Computed values

According to DFT (PBE), Co_Ru in Ru (2.78% Co) (remark: doubtful: the k-mesh, or the interpolation on it, may be too coarse) has a mean density of states in a window of roughly ±0.4 eV centred on EF of 0.844 states/eV per atom.